Simulation summary

C14H13NOS [P2_1, #4] / r2SCAN+rVV10 / hole eff. mass (b direction): 4.1 m0 / m_h* (2° from c): 18 m0
VOF2 [C2, #5] / r2SCAN+U / m* of holes at 2° from the normal to (100): 8.2 m0
Gd3WO6(BO3) [P6_3, #173] / r²SCAN / valence-band hole effective mass within the ab plane: 9.0 m0 / m_h* along c: 1.8 m0
LiNiN [Pmc2_1, #26] / r²SCAN / hole eff. mass (b direction): 0.81 m0 / m_h* along c: 1.4 m0 / hole eff. mass (a direction): 2.7 m0
C16H20CoO10 [P-1, #2] / r2SCAN+rVV10 / m_h* (4° from a): 13 m0
CaPdCl6 [P-31c, #163] / r2SCAN+rVV10 / valence-band hole effective mass within the ab plane: 10 m0 / m_h* along c: 8.0 m0
In2S3 [R-3c, #167] / r²SCAN / valence-band hole effective mass within the ab plane: 0.94 m0 / m_h* along c: 1.1 m0
LaAcO2Te [I4mm, #107] / r²SCAN / valence-band hole effective mass within the ab plane: 0.44 m0 / m_h* along c: 2.6 m0